First-principles data

* MgZnTiSnO$_6$ (space group R3): HSE06 hybrid DFT (remark: doubtful: it includes the strain energy of another functional's geometry) alloy formation enthalpy from the R3 parent compounds Zn$_2$TiSnO$_6$ and Mg$_2$TiSnO$_6$ -8.145 meV atom⁻¹